DFT results

We ran hybrid DFT (HSE06) on a (11-20)-oriented surface of Mg<sub>2</sub>Ag<sub>3</sub>In in P-3m1 (9.4 Å thick) and found that its electron work function is 4.06 eV.
We ran MS-PBEl on a (11-20)-oriented surface of Pt<sub>2</sub>PdGe<sub>4</sub> in R-3m (4.0 Å thick) and found that its electron work function is 4.53 eV.